We ran HSE06 ΔSCF on r²SCAN geometries on a Zn atom (neighbours O at 1.90, 1.90, 1.98 and 2.28 Å; nearest metal Ga at 2.92 Å; 2.72 Å from the defect) at interstitial H (charge +1; as a hydroxyl; nearest metals Ga at 2.4 Å, Zn at 2.5 Å, Zn at 2.5 Å, Zn at 2.7 Å and Zn at 2.7 Å) in amorphous ternary oxide containing gallium and zinc in a mole ratio of 1 to 2 (remark: not checked against measurements; a learned potential made the glass; includes a lasting rearrangement of the glass; without the cell's charged background, about 0.2 eV higher per unit of positive charge) and found that its core-level Zn 2p binding-energy shift (relative to its element's mean in the defect-free film) is -0.17 eV.
When Co substituting for Sc at the Σ5 (310)[001] symmetric tilt grain boundary in L12 Al₃Sc (solute concentration per unit boundary area: 0.95 nm⁻²) is calculated with DFT-r2SCAN, the shortest Co-Al distance is 2.30 Å, the shortest Co-Sc distance is 2.59 Å and the expansion normal to the boundary, relative to the clean one is -0.04 Å.
When Mg-substituted BeO in the layered hexagonal phase, kept flat, with Mg at 50% cation-site occupancy (unstressed, disorder represented by a single Be₂₄Mg₂₄O₄₈ quasirandom cell) is calculated with DFT-r2SCAN (remark: not checked against measurements), the energy relative to the wurtzite phase is 152.7 meV per formula unit.
When Ge on C's site next to Mg on C's site in C [Fd-3m] (charge +1, spin 1/2, about Cs symmetry, nucleus: C with 3 C at 1.47 to 1.64 Å, 1 Mg at 1.83 Å and 1 Ge at 2.35 Å, 3.01 Å from the atom with the most spin, mean of 2 alike) is calculated with r²SCAN on HSE06 geometries, the net spin on the atom (in its Voronoi cell) is 0.044 electrons.
When an interface-adjacent O vacancy in the Al₂O₃/In₀.₅Ga₀.₅As(001) heterostructure with a cation-terminated In₀.₅Ga₀.₅As surface (0.1 Å below interface 1 on the In₀.₅Ga₀.₅As side, top Al₂O₃/cation-terminated In₀.₅Ga₀.₅As(001) interface) is calculated with TASK (remark: one site in one model; shallow levels aren't counted), the stable charge across the gap of In0.5Ga0.5As is 0.00 e.
When the Si–C cleavage reaction Si(OH)F₂–CH₃ + F⁻ + NH₄⁺ in water (cluster model of low-k OSG) (1 M pre-complexed etchant, +3 explicit H2O, associative route, alternative to the lowest route found) is calculated with r²SCAN-D4/SMD//B3LYP-D4 (remark: this method missed its lab check), the Gibbs energy barrier at 25 °C (largest rise from the reactants or any minimum reached first) is 138.1 kJ/mol.
When a single O vacancy near where Al₂O₃ meets the As-terminated (001) face of GaAs (5.9 Å into the amorphous Al2O3 from interface 1, the upper As-terminated (001) face of GaAs against Al2O3, total charge +1, reaction: H in the O vacancy → the vacancy + H on a nearby anion) is calculated with HISS + transition-state theory with a kT/h prefactor (remark: one path at one site in one model; may include a change elsewhere in the stack; not checked against measurements), the log10 of the zero-point-corrected forward rate per second (at 125 °C) is -22.7 and the log10 of the zero-point-corrected forward rate per second (at 400 °C) is -7.9.
We ran HISS on O_i point defect near the SiO₂-on-Si₃N₄ interface (0.5 Å into the amorphous SiO2 from interface 2, bonded to 2 Si at charge +2, bonded to 2 Si at charge -2, Fermi level at the VBM of amorphous Si3N4, against O2 molecules) (remark: one site in one model; includes a wider rearrangement of the stack; not checked against measurements) and found that its formation energy (charge +1) is -1.48 eV and its formation energy (charge 0) is 0.21 eV.
When the band of the twist of NH2 bonded to Hf and Si (mixed with the rock of NH2 bonded to Hf and Si; the lower in wavenumber of 2 such; 2 modes per cell) at the reacting site after the step N-HfCl3* + N2H4 → N-HfCl2(NHNH2)* + HCl (earlier: HfCl4 binds at N-H and loses Cl as HCl) on β-Si₃N₄(0001) surface terminated with 6.0 NH₂ and 6.0 NH per nm² (slab model with a cell area of 1.5 nm²) is calculated with DFT-PBEsol (remark: such values missed their lab check in r2SCAN+rVV10; the product may have lower forms), the harmonic wavenumber (intensity-weighted mean) is 856 cm-1.
We ran rev-vdW-DF2 on the band of the rock of CH3 bonded to C (mixed with the C-C stretch of CH3 bonded to C; the 3rd highest in wavenumber of 3 such; 3 modes per cell) at the reacting site after the step AsH2C(CH3)3(g) → AsHC(CH3)3* + H* (at two bonded surface atoms (bare Al and bare As)) on clean AlAs(110) (slab model with a cell area of 1.4 nm²) (remark: not checked against measurements; the product may have lower forms) and found that its infrared intensity (per cell, field normal to the surface) is 0.2 km/mol.
We ran r²SCAN molecular dynamics on the recoil ejection of Cl from the surface of Mo(110), with half a layer of O in threefold hollows (2×1), then modified (added Cl: 3.6 per nm²) (outermost Cl atom with 3 Cl-Mo bonds to the surface, recoil along the outward surface normal, 1.12 nm² cell, 0 K) (remark: not checked against measurements) and found that its outward kinetic energy left to the Cl once it has escaped (estimated after a recoil of 4.289 eV) is 0.12 eV and its outward kinetic energy left to the Cl once it has escaped (estimated after a recoil of 5.994 eV) is 1.86 eV.
When a C atom (bonded to 3 H and N; one of 6 alike) of intact adsorbed ZrCp(NMe2)3 on clean (0001) surface of ruthenium (adsorbate coverage of 0.99 per nm²) is calculated with PBEsol ΔSCF on r²SCAN+rVV10 geometries (remark: not checked against measurements; partly dissociated, with a bond stretched by over 18%), the core-level C 1s binding-energy shift (relative to C bonded to 3 H and N in gaseous ZrCp(NMe2)3, after adding the adsorbate-free surface's work function) is -0.05 eV.
We ran DFT-r2SCAN on interstitial beryllium at an undissociated basal-plane screw dislocation in hexagonal GaN [P6₃mc] (Burgers vector 1/3⟨11-20⟩, line along ⟨11-20⟩, core structure: shuffle set, in the middle of a six-membered ring, one defect per 12.7 Å of line) (remark: not checked against measurements) and found that its transition level above the bulk valence band (+2/+1, at the core) is 1.33 eV and its transition level above the bulk valence band (+1/0, at the core) is 1.55 eV.
When PF2 adsorbed on Rh(100) is calculated with r²SCAN+rVV10//rev-vdW-DF2 (remark: the same calculation in rev-vdW-DF2 missed its lab check), the formation energy (against HF(g), PH3(g) and H2(g)) is -3.44 eV.
When an ordered monolayer of the sulfonic acid C12H26O3S (R-SO3H → RSO3* + H*, R = dodecyl, H* on a surface anion) on bare rutile TiO2(110) (5.23 molecules per nm², 2 per cell) is calculated with optB88-vdW on rev-vdW-DF2 geometries (remark: not checked against measurements; sensitive to the slab's thickness; not every molecule is bonded to the surface; protons moved, so the layer isn't quite the equation's product), the reaction energy per molecule (from the uncoated surface and the gas, negative if favourable) is -2.97 eV.
When the etch step (*O)SiF3 + CHF3(g) → *OCHF2 + SiF4(g) (CHF3 breaking the last Si-O back bond; once the site has reacted with 1 HF) on α-quartz SiO₂(0001) surface with 9.7 F atoms/nm² (lateral cell size: 1.44 nm²) is calculated with HSE06-D3(BJ)//r²SCAN+rVV10 (remark: one edge is a state of the slab's back), the theoretical gap of the thin slab with its surface states (before the step) is 7.74 eV, the highest occupied level of the slab (before the step, relative to vacuum) is -10.19 eV, the lowest unoccupied level of the slab (before the step, relative to vacuum) is -2.46 eV, the theoretical gap of the thin slab with its surface states (after the step, with any gaseous product gone) is 7.71 eV, the highest occupied level of the slab (after the step, with any gaseous product gone, relative to vacuum) is -10.18 eV and the lowest unoccupied level of the slab (after the step, with any gaseous product gone, relative to vacuum) is -2.48 eV.